{"compound": "CHCCC adsorbed on Ru(0001)", "method": "rev-vdW-DF2", "Bader charge on the adsorbate (net) [e]": -1.01, "work function shift on adsorption at 1 adsorbate per 1.02 nm² [eV]": -0.27, "highest harmonic wavenumber of the adsorbate [1/cm]": 3058}